Simulation summary

the gas-phase ligand exchange NbBr5 + SiH2I2 → NbBr4I + SiH2BrI; ωB97X-D3(BJ); Nb-Br distance (reacting bond in the first reactant): 2.45 Å; Nb-Br Mayer bond order (reacting bond in the first reactant): 1.16; Hirshfeld charge on the Nb in the first reactant: 0.61 e; Si-I distance (reacting bond in the second reactant): 2.41 Å; Si-I Mayer bond order (reacting bond in the second reactant): 1.18; Hirshfeld charge on the Si in the second reactant: 0.24 e